{"compound": "monoclinic hafnium oxide", "system": "(Ba_Hf + Sn_Hf) complex, in its lowest form at each charge", "method": "HSE06 hybrid DFT", "remark": "the supercell may bias an open shell's anisotropy; not checked against measurements", "change in formation energy at a hydrostatic volume change of -1.5% (charge -1, Fermi level at the valence band top) [meV]": 374, "change in formation energy at a hydrostatic volume change of +1.5% (charge -1, Fermi level at the valence band top) [meV]": -388, "change in formation energy at -2% biaxial strain in the (001) plane (charge -1, Fermi level at the valence band top) [meV]": 692, "change in formation energy at +2% biaxial strain in the (001) plane (charge -1, Fermi level at the valence band top) [meV]": -665, "change in formation energy at -1% strain under uniaxial stress along [100] (charge -1, Fermi level at the valence band top) [meV]": 118, "change in formation energy at +1% strain under uniaxial stress along [100] (charge -1, Fermi level at the valence band top) [meV]": -134}
{"compound": "gas-phase protolysis Pt(MeCp)(CH3)2(NH2) + NH3 → Pt(MeCp)(CH3)(NH2)2 + CH4", "method": "ωB97M-V//ωB97X-D3(BJ)", "remark": "this method missed its lab check on activation energies", "activation enthalpy at 298 K (from separated reactants, singlet path) [kJ/mol]": 180.9}
{"compound": "the reaction Ru(CH3)Cp(CO)2* → Ru(CH3)Cp(CO)* + CO* on Ru(0001) precovered with 1.9 (Cp) per nm²", "system": "1.59 nm² cell", "method": "rev-vdW-DF2", "Ru-C distance in the transition state (breaking bond) [Å]": 2.46, "magnitude of the transition state's imaginary frequency (rigid slab) [cm-1]": 59, "net Bader charge on the adsorbate in the transition state [e]": -0.87, "zero-point correction to the forward barrier [eV]": -0.03}
{"compound": "clean hexagonal La2O3(0001) surface", "system": "ligand transfer O* + Hacac → O-H* + acac*, which hands acac to a top La atom (originally bonded to 6 O), 1.20 nm² cell", "method": "r²SCAN+rVV10", "length of the new O-La bond in the product [Å]": 2.50, "length of the new H-O bond in the product [Å]": 0.97}
{"compound": "Ru segregant at the N-terminated Mo(110)/TiN(111) coincidence interface", "system": "one solute atom per 0.98 nm², matched at 14:13 surface cells, rotated by 0.8°, TiN strained by 0.2% and -2.7%", "method": "r2SCAN meta-GGA", "remark": "not checked against measurements; an idealized interface, with no sites tried inside the TiN; the fracture surfaces are metastable", "free-surface segregation energy from a substitutional site in bulk Mo (negative if bound) (solute on the TiN fracture surface) [eV]": -0.05}
{"compound": "surface-hydroxylated α-Al2O3(0001) with bridge-bonded OH at an areal density of 15.3 nm⁻²", "system": "band of the Al-O stretch of OH bonded to two Al and Hf (mixed with the Hf-O stretch of OH bonded to Hf; one mode per cell) at the reacting site after the step O-HfCl3* + H2O → O-HfCl2(OH)* + HCl (earlier: HfCl4 binds at O-H and loses Cl as HCl), 1.4 nm² cell", "method": "rev-vdW-DF2", "remark": "not checked against measurements; the product may have lower forms; less sure, as it couples to atoms that were held", "infrared intensity (per cell, field normal to the surface) [km/mol]": 4.1}
{"compound": "O migration along the coincidence-lattice interface of Rh(111) with Si-terminated 3C-SiC(111)", "system": "matched at 4:3 surface cells, rotated by 30°, SiC strained by 0.7% and 0.7%", "method": "DFT (PBEsol)", "remark": "the same calculation in r2SCAN missed its lab check; an idealized interface", "segregation energy from its most stable site in bulk Rh (negative if bound) [eV]": -1.74}
{"compound": "SiO2 (amorphous, free surface OH: 1.4 nm⁻²)", "system": "etch step (*O)2Si(OH)2 + H2O(g) + H2O(g) → (*O)Si(OH)3 + *OH + H2O(g) (H2O breaking the Si-O back bond, with a second H2O as the proton's relay; once the site has reacted with 1 H2O), at the Si that starts bonded to O at 1.61, O at 1.63, O at 1.63 and O at 1.64 Å, whose 1.61 Å bond breaks, 1.45 nm² cell", "method": "r²SCAN+rVV10", "remark": "one patch of a glass that a learned potential made; one site of one small amorphous model; the surface is metastable, as it has a lower form", "length of the new Si-O bond in the product [Å]": 1.60, "length of the new O-H bond in the product [Å]": 0.97}
{"compound": "HfF(ads) + H(ads) → Hf(ads) + HF(ads) on Si-terminated HfSi(210) (axes b < c < a)", "method": "rev-vdW-DF2", "remark": "this method missed its lab check; a lower minimum lies just before the saddle", "activation barrier from the separately adsorbed reactants [eV]": 2.59}
{"compound": "gaseous GeMe3(OMe)", "system": "name: methoxytrimethylgermane", "method": "G0W0@ωB97X-D3(BJ)//ωB97X-D3(BJ)", "binding energy of occupied level 1 (counted from the highest, with levels of like energy grouped) [eV]": 9.8, "binding energy of occupied level 2 (counted from the highest, with levels of like energy grouped) [eV]": 10.5, "binding energy of occupied level 3 (counted from the highest, with levels of like energy grouped) [eV]": 11.2, "binding energy of occupied level 4 (counted from the highest, with levels of like energy grouped) [eV]": 13.7, "binding energy of occupied level 5 (counted from the highest, with levels of like energy grouped) [eV]": 13.9, "binding energy of occupied level 6 (counted from the highest, with levels of like energy grouped) [eV]": 14.4}
{"compound": "amorphous Ga-Zn oxide (Ga:Zn = 1:5)", "system": "O atom (neighbours Ga at 1.82 Å (which has 4 O), Zn at 1.93 Å (4 O), Zn at 1.96 Å (3 O); 2.5 Å from the defect) at an O vacancy (charge 0; the missing O was bonded to 1 Ga and 3 Zn; nearest metals Zn at 1.5 Å, Zn at 1.6 Å, Zn at 1.6 Å, Ga at 2.6 Å and Zn at 3.2 Å)", "method": "LAK on r²SCAN geometries", "remark": "such values missed their lab check; a learned potential made the glass", "quadrupole coupling C_Q of ¹⁷O [MHz]": -4.25, "field-gradient asymmetry η": 0.68}
{"compound": "CdSe (cadmium selenide)", "space_group": "P63mc", "system": "arsenic on a selenium site at an I2-type (0001) stacking fault, charge -1, relative to its site in the bulk on the polar fault's lower-energy side", "method": "HSE06 on r²SCAN geometries (VASP)", "remark": "not checked against measurements; uncertain by about 0.01 eV from the potential step across the fault", "site energy (0.4 Å from the fault's middle towards the anion face, in cubic stacking) [eV]": 0.014, "site energy (3.1 Å from the fault's middle towards the cation face, in cubic stacking) [eV]": -0.004}